Simulation summary

r²SCAN run on double perovskite La₂NiRuO₆ finished: modulus of elasticity in shear = 53 GPa, E-modulus = 143 GPa
r2SCAN+rVV10 run on tetragonal Ba₄PdSb₂ [I4̄2d, No. 122], (101) slab (remark: may be polar) finished: surface energy per unit area = 0.7 J m-2
r²SCAN run on TlCo2Te2 [Cmmm] finished: modulus of elasticity in shear = 18 GPa, E-modulus = 47 GPa
r²SCAN run on cubic TaW₃ [Fm3̄m, No. 225], (111) slab finished: surface energy per unit area = 3.8 J m-2
r²SCAN run on orthorhombic SnGe₂O₆ [Pbcn, No. 60], (021) slab finished: ionisation energy = 8.2 eV
r2SCAN+rVV10 run on hexagonal La₂O₂S finished: mass density = 5.77 g/cm³, decomposition energy (negative if stable) = -117 meV/atom, crystal binding energy relative to isolated atoms = 6.95 eV atom⁻¹; vs experiment: density = 5.77 g/cm³
r2SCAN+rVV10 run on monoclinic NdAsO₃ [P2₁/m, No. 11] finished: mean atomic volume = 13 Å³ per atom
r²SCAN run on orthorhombic LaAuO₃ [Pbcm, No. 57] finished: modulus of elasticity in shear = 51 GPa, E-modulus = 133 GPa